First-principles data

Crystal; Symmetry; System; Method; Remark; Workfunction [eV]; measured
Pb₄SiGe; P4/mmm; (101) surface, film 4.1 angstroms in thickness; PW91; doubtful; 3.86; -
tin(IV) selenide (SnSe₂); -; neutral Sn-site vacancy in a sheet, cell size N_atoms = 36; PBE; -; 5.94; -
tungsten(IV) oxide (WO₂); -; (100)-oriented slab, thickness ≈ 10 Å, S substituted for the outermost O; r2SCAN; -; 4.76; -
IrSbS; Pmn2₁; (100) surface, film 7.7 angstroms in thickness; revPBE; -; 4.64; -
TiCrSe2; P-3m1; (10-10) surface, 12.7 Å film; PBE; -; 4.45; -
VW2Si6; Immm; (001) surface, 19.0 Å film; PBE; -; 4.89; -
indium metal (In); Im-3m; (110) surface, film 8.1 angstroms in thickness; PBE; -; 3.90; In (I4/mmm): work function 4.1 eV (approximate)
Ti₂NCl; P-6m2; (11-20) surface, film 7.5 angstroms in thickness; PBE; -; 3.31; -
GePb₂; I-4m2; (100) surface, film 4.7 angstroms in thickness; PBE; -; 3.85; -
HfPtSe₂Te₂; -; Hf-site Ti in a sheet, 1/6 substitution; LDA; doubtful; 4.55; -
Ca₂SnGe; -; (010)-oriented slab, slab thickness of about 9 Å, indexed in the ordered cell, Ca atoms nearest the surface replaced with Li; optB88-vdW; doubtful; 3.93; -
tetragonal moly disilicide; -; (001) surface, film 3.9 angstroms in thickness; LDA; -; 4.51; MoSi2 (I4/mmm): work function 4.73 eV
RuPdSi4; R-3m; (11-20) surface, 6.1 Å film; PBE; -; 4.63; -
PtZnGa₈; -; (010)-oriented slab, slab thickness of about 12 Å, indexed in the ordered cell, Ga atoms nearest the surface replaced with Si; PW91; -; 4.54; -
PbSiCTe; -; neutral Pb-site vacancy in a sheet, cell size N_atoms = 36; PBEsol; doubtful; 3.96; -
RuIr; R-3m; (10-11) surface, film 7.0 angstroms in thickness; PBE; -; 5.12; -